Simulation summary

According to r2SCAN+rVV10, the band of the Si-O stretch of OH bonded to Si (2 modes per cell) at the reacting site after the step Hf-O-H* + GaMe3 → Hf-O-GaMe2* + CH4 (earlier: HfCl4 binds at O-H and loses Cl as HCl, then H2O replaces the grafted group's Cl with OH, releasing HCl (three times)) on alpha-cristobalite SiO2 (101) surface carrying 4.9 × 10¹⁴ single silanols/cm² (in-plane cell area of 1.6 nm²) (remark: not checked against measurements; the product may have lower forms) has an IR band intensity per simulation cell (electric field along the surface normal) of 120 km/mol.